Computed values

H2* → 2 H* on the Al-terminated (100) surface of NiAl / harmonic transition-state theory on r2SCAN+rVV10//rev-vdW-DF2 (remark: the same calculation in rev-vdW-DF2 missed its lab check on barriers) / log10 of the forward rate constant in s⁻¹ (200 °C) 8.0 / log10 of the forward rate constant in s⁻¹ (300 °C) 8.3 / log10 of the forward rate constant in s⁻¹ (400 °C) 8.5 / log10 of the backward rate constant in s⁻¹ (300 °C, per site at unit coverages) 1.6 / log10 of the reaction probability per collision from the gas (300 °C) -3.0
organosilicate glass (SiCOH) with one methyl group to three Si / r2SCAN+rVV10 (remark: the glass is a bond-switching model) / density 1.79 g/cm³
the reaction COOH* → CO* + OH* on Rh(100) / r2SCAN+rVV10//rev-vdW-DF2 (remark: not checked against measurements) / reaction energy (each species adsorbed separately) -0.63 eV
clean Si0.5Ge0.5(001)(2×1), gain peak (mostly the Si-H stretch of SiH3 bonded to Si; the higher in wavenumber of 2 such) in the infrared difference spectrum (after less before, reacting groups only, field normal to the surface, 20 cm-1 line width) of the step Si2H6(g) → Si2H5* + H* (at the two atoms of one dimer (bare Si and bare Si)), cell covering 2.5 square nanometres / r2SCAN+rVV10 (remark: the product may have lower forms) / harmonic wavenumber 2221 cm-1